CaLaCrMoO6 [Pc] by r2SCAN+U and HSE06 -> C44 89.4 GPa, C55 72.3 GPa, C66 104 GPa, C15 -1.1 GPa, C25 -0.6 GPa, C35 5.6 GPa
SrCaZnAs2 [Cmc21] by r2SCAN+rVV10 and r2SCAN -> C44 28.7 GPa, C55 41.2 GPa, C66 49.1 GPa
CaY4S7 [Cm] by r²SCAN -> C44 23.0 GPa, C55 28.9 GPa, C66 50.0 GPa, C15 -12.2 GPa, C25 -3.8 GPa, C35 -2.8 GPa
CuHg2AlS4 [I-4] by r²SCAN -> C11 92.7 GPa, C12 62.9 GPa, C13 61.4 GPa, C33 86.1 GPa, C44 33.1 GPa, C66 33.5 GPa
MgHgTe2 [R3m] by r2SCAN+rVV10 and r2SCAN -> C11 63.6 GPa, C12 33.1 GPa, C13 27.6 GPa, C33 62.4 GPa, C44 11.1 GPa, C14 -5.3 GPa
Cd4Se3S [Pmn21] by r2SCAN+rVV10 and r2SCAN -> C11 76.2 GPa, C12 49.2 GPa, C13 42.2 GPa, C22 76.2 GPa, C23 42.3 GPa, C33 86.1 GPa
YAuTe2 [Cm] by r2SCAN+rVV10 and r2SCAN -> C44 7.2 GPa, C55 13.9 GPa, C66 17.0 GPa, C15 11.1 GPa, C25 2.7 GPa, C35 -7.9 GPa
YBiCu2O2S2 [P4mm] by r²SCAN -> C11 189 GPa, C12 65.0 GPa, C13 65.1 GPa, C33 122 GPa, C44 32.9 GPa, C66 49.0 GPa
PtSnSe [P213] by r²SCAN -> C11 215 GPa, C12 67.3 GPa, C44 53.8 GPa
Fe2AsP3 [Pm] by r²SCAN -> C11 413 GPa, C12 115 GPa, C13 79.1 GPa, C22 307 GPa, C23 31.8 GPa, C33 449 GPa
alpha-MgAgSb by r²SCAN -> C11 102 GPa, C12 34.4 GPa, C13 55.5 GPa, C33 73.3 GPa, C44 36.0 GPa, C66 8.5 GPa
Ag2HgSiSe2S2 [Fmm2] by r²SCAN -> C44 14.6 GPa, C55 21.3 GPa, C66 9.8 GPa
ZnH4C4O4 [C2] by r²SCAN -> C11 58.9 GPa, C12 23.9 GPa, C13 27.5 GPa, C22 19.3 GPa, C23 12.5 GPa, C33 44.4 GPa
ZnS [P63mc] by r²SCAN -> C11 130 GPa, C12 60.4 GPa, C13 45.4 GPa, C33 146 GPa, C44 30.9 GPa
alpha-Pb3V2O8 [C2] by r²SCAN -> C44 20.9 GPa, C55 26.0 GPa, C66 21.1 GPa, C15 10.0 GPa, C25 -5.2 GPa, C35 -20.9 GPa
Pb2ZrTiO6 [P4mm] by r²SCAN -> C11 253 GPa, C12 75.3 GPa, C13 82.1 GPa, C33 97.2 GPa, C44 33.0 GPa, C66 73.9 GPa